{"formula": "amorphous InGaZnO4 with 6.9 OH per nm²", "case": "band of the bend of NH bonded to C and Si (mixed with the antisymmetric deformation of CH3 bonded to C; the higher in wavenumber of 2 such; one mode per cell) at the reacting site before the step O-H* + O-SiH2(NHtBu)* → (O)2SiH2* + tBuNH2 (earlier: SiH2(NHtBu)2 binds at O-H and loses NHtBu as tBuNH2), 1.2 nm² cell", "xc": "DFT (PBEsol)", "remark": "such values missed their lab check in r2SCAN+rVV10; one small patch, and a learned potential made the glass", "ω_harm [cm⁻¹]": 1364}
{"formula": "SiH2F2* → SiH2F* + F* on the Ni/Si-terminated NiSi(010) surface (lattice parameters b < a < c)", "xc": "harmonic transition-state theory on RPBE//rev-vdW-DF2", "log10(kf/s⁻¹) at 200 °C": 4.0, "log10(kf/s⁻¹) at 300 °C": 5.6, "log10(kf/s⁻¹) at 400 °C": 6.7, "log10 of the reactive sticking coefficient at 300 °C": -9.6}
{"formula": "Si dangling-bond defect backed by Ge, O and Si, one each, near the interface of HfO2/SiO2 on Si0.5Ge0.5(001) strained to Si", "case": "0.4 Å into the Si0.5Ge0.5 from interface 4, the lower (001) face of Si0.5Ge0.5 against SiO2, total charge 0, reaction: among the atoms of Si• + HF, a step that breaks Hf-F and forms Si-F", "xc": "hybrid DFT (HSE06)", "remark": "one path at one site in one model; a more direct path may be much lower; the reactants have a lower arrangement; not checked against measurements", "activation barrier in the forward direction [eV]": 1.59}
{"formula": "single Ni adatom on monolayer MoTe2", "xc": "r²SCAN+rVV10", "remark": "this method missed its lab check on barriers; the adatom is metastable, as it's lower once it enters or rearranges the surface; it may sink or react before it hops", "lowest-barrier direction's hop activation energy [eV]": 1.091}